Computed values

H2MoO3Cl2 in #31, Nb substitutional on Mo, 1 in 4
functional: DFT-LDA
remark: doubtful: it includes the strain energy of another functional's geometry
substitution energy: -0.14 eV

LaAu7Zn5 in #5, Pt substitutional on Au (next to 9 Au, 1 La and 4 Zn), 1 in 14
functional: DFT (PBEsol)
substitution energy: -0.22 eV

GaAl5As5Sb in #156, P substitutional on Sb, 1 in 4
functional: HSE06 hybrid DFT
remark: doubtful: it includes the strain energy of another functional's geometry
substitution energy: -1.08 eV

HfZr6C2N5 in #44, P substitutional on N (site 4 of 5), 1 in 10
functional: HSE06 hybrid DFT
substitution energy: 2.71 eV